First-principles data

Compound	Space group	Case	Functional	Remark	Result
hafnon (hafnium silicate)	-	fluorine-titanium pair (F_{O}–Ti_{Hf}), charge 0, spin 1/2, about Cs symmetry, nucleus: Si with 4 O at 1.63 to 1.64 Å, 3.58 Å from the atom with the most spin	PBEsol on HSE06 geometries	the isotropic part lacks core polarization	²⁹Si isotropic hf coupling (Axx + Ayy + Azz)/3 -5.55 MHz; ²⁹Si dipolar hyperfine coupling T (A∥ = a_iso + 2T) -0.48 MHz
amorphous In-Zn oxide (In:Zn = 2:1)	-	O atom (bonded to 3 In and 1 Zn; 2.87 Å from the defect) (the higher in shift of 2 such) at interstitial H (charge -1; as H on metal; nearest metals In at 1.8 Å, In at 2.0 Å, Zn at 2.9 Å, Zn at 3.1 Å and In at 3.4 Å)	r2SCAN	not checked against measurements; a learned potential made the glass; usually not the lowest form at this charge; without the cell's charged background, about 0.2 eV higher per unit of positive charge; with the core hole its sign may differ	initial-state O 1s core-level binding energy shift relative to the O average in the defect-free film 0.24 eV; defect-induced initial-state shift in the O 1s binding energy of the same atom 0.14 eV
the reaction Si3H8* → SiH3SiHSiH3* + H* on Co/Si-terminated CoSi(100) precovered with 1.9 (Cp) per nm²	-	1.56 nm² cell	optB88-vdW//rev-vdW-DF2	the same calculation in rev-vdW-DF2 missed its lab check on clean surfaces' barriers; the clean surface's cell may differ in width; the clean surface's value is doubtful	transition-state energy relative to that on the clean surface, both referenced to the gas phase 0.34 eV
pseudomorphic Al0.25Ga0.75N on GaN(0001)	-	N atom (bonded to 1 Al at 1.87 Å and 3 Ga at 1.93 to 1.99 Å; 3.3 Å from the defect's centre; 1.1 Å into the Al0.25Ga0.75N from the interface at the Ga face (0001) of GaN) at an N vacancy (charge -1; 1.6 Å into the GaN from the interface at the Ga face (0001) of GaN) in a stack	HSE06	one small model of the interface; the alloy is an ordered stand-in	ground-state intrinsic atomic orbital (IAO) charge on the nitrogen atom -0.91 e
monoclinic (P21/c) Hf0.5Zr0.5O2 with Ce on 12.5% of the cation sites	-	clamped to the polar phase's (111) plane at +2% biaxial strain, in its own lowest orientation, one quasi-random Hf14Zr14Ce4O64 cell	r2SCAN	not checked against measurements	total energy relative to the ferroelectric orthorhombic (Pca2_1) film 2.5 meV per formula unit
c-silicon	-	sulfur-antimony pair (S_{Si}–Sb_{Si}), charge-state-specific ground-state geometry	HSE06	a charge isn't stable at this strain	E_f(ε) − E_f(0) for charge state q = 0, biaxial strain ε = +2% in the (001) plane, most favorable orientation -247 meV
H at an interstitial site in amorphous In-Ga-Zn oxide (In:Ga:Zn = 3:2:1 at. ratio)	-	model 1 (174 atoms/cell)	r2SCAN	a learned potential made the glass; the activation energy is too high, to judge by measurements	activation energy for long-range migration out of the deepest trap site, charge +1 1.16 eV
Si–O bond cleavage in Si(OH)₃-OSi(OH)₃ (a cluster model of SiO₂) by H₃PO₄ in aqueous solution	-	no further explicit solvent waters, etchant at 1 M, associative alternative path, not the lowest located	PBE0-D3(BJ)/SMD//B3LYP-D4	this method missed its lab check	activation free energy at 25 °C (largest rise from the reactants or any earlier minimum) 93.1 kJ/mol
amorphous oxide of In and Zn in the atomic ratio 1:1	-	O atom (bonded to 2 In and 2 Zn; 2.68 Å from the defect) at interstitial H (charge -1; as H on metal; nearest metals In at 1.9 Å, In at 2.0 Å, In at 2.6 Å, In at 3.2 Å and In at 3.5 Å)	r2SCAN	not checked against measurements; a learned potential made the glass; usually not the lowest form at this charge; without the cell's charged background, about 0.2 eV higher per unit of positive charge; with the core hole its sign may differ	initial-state O 1s core-level binding energy shift relative to the O average in the defect-free film -0.23 eV; defect-induced initial-state shift in the O 1s binding energy of the same atom -0.14 eV
P6_3mc ZnO with a substitutional Y_Zn concentration of 5.9×10²⁰ cm⁻³ (1.39% of Zn sites)	-	periodic dopants in the neutral charge state, lattice vectors of the r2SCAN-relaxed undoped host, spin-orbit effects omitted	r2SCAN	not checked against measurements	Fermi energy above the conduction band edge for jellium doping of the pure host to the same electron density 0.872 eV
bare Ta(110) slab	-	surface Ta atom (bonded to 10 Ta, and to 6 C of the adsorbate; 0.2 Å above the adsorbate-free surface's top heavy atom) beside intact adsorbed aniline, coverage = 0.81/nm2	r²SCAN on r²SCAN+rVV10 geometries	-	Q_Bader of Ta (ground state) 0.53 e; Q_Bader of Ta (final state, incl. core-hole charge) -0.15 e
Ge4Se3S	P-1	Ta on Ge's site, an ordered alloy, on the 2i site with 1 S + 2 Se neighbours at a mean 2.53 Å, with the pure elements as reservoirs	rev-vdW-DF2 with HSE06 band edges	not checked against measurements	energy of defect formation with the Fermi level at the gap centre 1.28 eV; ground-state defect charge for EF − EV = Eg/2 1 e
reaction N2H4* → 2 NH2* on Ru(10-15) precovered with 2.4 Me-amd per nm²	-	1.69 nm² cell, Me-amd: N,N'-dimethylacetamidinate	r²SCAN+rVV10//rev-vdW-DF2	the same calculation in rev-vdW-DF2 missed its lab check on clean surfaces' barriers; the clean surface's cell may differ in width	transition-state energy relative to that on the clean surface, both referenced to the gas phase 0.67 eV
slab of Ge(111) whose top-layer atoms are each capped with one H	-	etch step (*Ge)GeF3 + HF(g) + H2O(g) → *GeH + GeF4(g) + H2O(g) (HF breaking the last Ge-Ge back bond, with H2O as the proton's relay; once the site has reacted with 2 HF), lateral cell size: 1.25 nm²	rev-vdW-DF2//r²SCAN+rVV10	r2SCAN+rVV10 missed its lab check on barriers; a barrierless path may exist; a lower path may exist; may include the relief of strain in an etched pit; other bonds change too	reverse barrier from the adsorbed products 0.65 eV
the gas-phase ligand exchange NiH(tmeda)Cl + BH3 → NiH2(tmeda) + BH2Cl	-	tmeda: tetramethylethylenediamine	transition-state theory with Eckart tunneling on PW6B95-D3(BJ)//ωB97X-D3(BJ)	not checked against measurements; in ωB97M-V at 300 °C it's limited by the products' separation, so only an upper bound; a ground state's spin is unsure; needs a change of spin, so may be far slower; overstated, as the saddle lies below the reactants; the pair may be trapped as a complex	log10 of the HPL rate coefficient (cm³ molecule⁻¹ s⁻¹) on the triplet PES at 100 °C -16.4; log10 of the HPL rate coefficient (cm³ molecule⁻¹ s⁻¹) on the triplet PES at 200 °C -14.9; log10 of the HPL rate coefficient (cm³ molecule⁻¹ s⁻¹) on the triplet PES at 300 °C -13.9; log10 of the HPL rate coefficient (cm³ molecule⁻¹ s⁻¹) on the triplet PES at 400 °C -13.3
hexagonal La2O3	P-3m1	Ca on La's site	r2SCAN	this charge state isn't settled	Q_Bader(Ca), q = +2 1.58 e
the aqueous cleavage of the Si-N bond of Si(OPO(OH)2)(OH)2-NHSiH3 (a cluster model of nitride in phosphoric acid) by H2PO4⁻	-	3 further explicit waters, etchant at 1 mol/L, associative path	LC-ωPBE-D3(BJ)/SMD//B3LYP-D4	this method missed its lab check; the change with temperature is unreliable; ωB97M-V's Si-N barriers are far below those from measured etch rates	lg(k/s⁻¹) per bond from Eyring theory at 80 °C and c(etchant) = 1 mol/L 7.4; lg(k/s⁻¹) per bond from Eyring theory at 160 °C and c(etchant) = 1 mol/L 8.4
alpha-quartz GeO2	P3121	Al on Ge's site next to Si on Ge's site, charge +1, spin 1, about C1 symmetry, nucleus: Al with 4 O at 1.68 to 1.84 Å, part of the defect, 1.84 Å from the atom with the most spin	PBEsol on HSE06 geometries	-	quadrupole coupling constant CQ(²⁷Al) -14.9 MHz; net unpaired spin inside the atomic Voronoi polyhedron -0.014 electrons
Si₂Cl₆ adsorbed on Si-terminated tetragonal MoSi₂(112) precovered with 3.2 PF₃ per nm²	-	periodic surface cell of 1.24 square nanometres	rev-vdW-DF2	this method missed its lab check on clean surfaces; an adsorbed state may be short-lived	adsorption energy E_ads (negative = bound) -0.59 eV; adsorption energy penalty vs. the clean surface (positive = weaker binding) -0.01 eV
Si₂N₂O in non-crystalline form	-	reaction Si-O + CH3OH → Si-OCH3 + H-O of one molecule with one Si-O bond, at a typical Si–O–Si linkage of 114°, breaking bond 1.61 Å, target Si bonded to 3 O and 1 N, leaving O to 2 Si	r²SCAN+rVV10	this method missed its lab check on reaction energies; a learned potential made the glass; the attacked bond doesn't fully break	ΔrG at 25 °C and gas partial pressures of 1 bar each 2.83 eV; ΔrG at 400 °C and gas partial pressures of 1 bar each 3.62 eV; ΔrG at 900 °C and gas partial pressures of 1 bar each 4.63 eV
bare (001) surface of monoclinic HfO₂	-	surface Hf atom (bonded to 4 O, and to 2 O of the adsorbate; 0.8 Å below the adsorbate-free surface's top heavy atom) beside intact adsorbed CoCp(CO)2, coverage = 0.95/nm2	r²SCAN ΔSCF on r²SCAN+rVV10 geometries	its lab check passed, but had no case like this; the surface is metastable, as it has a lower form; a bond of the surface opens; less sure for a transition metal in a compound	initial-state contribution to the substrate-referenced hafnium 4f7/2 binding-energy shift -0.22 eV
amorphous oxide of Ga and Zn in the atomic ratio 5:1	-	O atom (bonded to 3 Ga at 1.86 to 1.93 Å), pristine, quenched model 6	r²SCAN with semicore states	such values missed their lab check; a learned potential made the glass	¹⁷O quadrupolar coupling constant C_Q 6.30 MHz
N replacing O near the interface of an amorphous Al₂O₃ layer on amorphous InGa₃Zn₂O₈	-	layer: amorphous InGa₃Zn₂O₈, distance from interface 1: 1.1 Å, bonded atoms: 2 Ga + 1 In	HISS	one site in one model; includes a wider rearrangement of the stack; not converged with the cell's size; an unsure charge correction; its depth differs with its charge; the same calculation in HSE06 missed its lab check	thermodynamic transition level ε(+5/+4) relative to the valence band maximum of amorphous InGa₃Zn₂O₈ 1.73 eV; thermodynamic transition level ε(+4/+3) relative to the valence band maximum of amorphous InGa₃Zn₂O₈ 1.99 eV
tetragonal (P42/nmc) HfO2 with Ca on 6.25% of the cation sites and W on 6.25% of the cation sites	-	stress-free, one quasi-random Hf28Ca2W2O64 cell	r²SCAN+rVV10	the tetragonal cell is distorted, and is tetragonal only on average	mean Born effective charge on Ca atoms 2.53 e; mean Born effective charge on Hf atoms 5.28 e; mean Born effective charge on W atoms 6.76 e; mean Born effective charge on O atoms -2.60 e
gaseous FeOF2	-	name: difluorooxoiron	G0W0@ωB97X-D3(BJ)//ωB97X-D3(BJ)	not checked against measurements	vertical ionization energy from occupied level 7 (counted from the HOMO, degenerate levels as one) 14.9 eV; vertical ionization energy from occupied level 8 (counted from the HOMO, degenerate levels as one) 15.3 eV; vertical ionization energy from occupied level 9 (counted from the HOMO, degenerate levels as one) 15.5 eV; vertical ionization energy from occupied level 10 (counted from the HOMO, degenerate levels as one) 15.6 eV; vertical ionization energy from occupied level 11 (counted from the HOMO, degenerate levels as one) 16.1 eV; vertical ionization energy from occupied level 12 (counted from the HOMO, degenerate levels as one) 16.8 eV
4H-SiC	P63mc	S on C's site next to a vacancy of Si, 4H polytype, charge 0, spin 1, on the hexagonal site of C and the hexagonal site of Si, about Cs symmetry, nucleus: C with 4 Si at 1.88 to 1.90 Å, 2.95 Å from the atom with the most spin, mean of 2 alike	HSE06	-	¹³C hyperfine A-tensor eigenvalue closest to zero 4.78 MHz; ¹³C hyperfine tensor eigenvalue with the second-largest absolute value 4.86 MHz; principal ¹³C hyperfine coupling constant of largest magnitude 12.0 MHz; part of the ¹³C hyperfine constant a_iso due to core-electron spin polarization -2.45 MHz
cyclo[C(CH₃)CH(SiI₂)CHCHCH] adsorbed on a Sc/Si-terminated ScSi(010) slab (axes c < a < b)	-	-	RPBE//rev-vdW-DF2	the same calculation in rev-vdW-DF2 missed its lab check; some starts fell apart, so it may be short-lived	energy of formation from CH₄(g), SiH₄(g), HI(g) and H₂(g) 5.05 eV
tantalum carbide	Fm3̄m, cubic	indium atom occupying a tantalum lattice site (In_{Ta})	r2SCAN	not checked against measurements	solution energy of In relative to bulk In and bulk Ta 4.98 eV
hexagonal gallium nitride	-	germanium-fluorine pair (Ge_{Ga}–Fᵢ), charge +1, spin 1/2, about C1 symmetry, nucleus: Ga with 4 N at 1.89 to 1.95 Å, 1.89 Å from the atom with the most spin	r²SCAN on HSE06 geometries	this charge is never the stable one; the isotropic part lacks core polarization; in a test radical the isotropic part was over 25% off the all-electron value	isotropic hf interaction constant a of ⁶⁹Ga -108 MHz; b(⁶⁹Ga) (axial hf term, A∥ = a + 2b) 1.56 MHz
one calcium atom on free-standing monolayer 1H-MoTe₂ with one molybdenum vacancy	-	-	HSE06+rVV10 on r²SCAN+rVV10 geometries	not checked against measurements; a trap on the path costs more to leave; leaving the opening costs more	permeation barrier across the sheet, referenced to the landing site 0.46 eV
(101)-oriented alpha-cristobalite SiO₂ with a silanol number of 4.9 OH/nm2 (all single silanols)	-	reaction O-H* + SnEt4 → O-SnEt3* + C2H6 (first ligand exchange), computational cell spanning 1.63 nm^2	HSE06-D3(BJ)//r²SCAN+rVV10 with a ωB97M-V cluster correction	not checked against measurements	initial-state adsorption energy ΔE_ads (negative if energetically favourable) -0.75 eV; reaction energy from separated reactants to separated products -1.50 eV; ΔE (separated reactants → adsorbed products, before desorption) -1.82 eV; ΔE_des (gaseous product) 0.32 eV
an extra Mn atom in amorphous Si2N2O	-	charge 0, mean over cells' lowest sites	HSE06 on r²SCAN geometries	not checked against measurements; a learned potential made the glass; the guest binds to a flaw of the glass in some cells; the glass settled further in some cells	solution energy (atomic Mn reference) -2.03 eV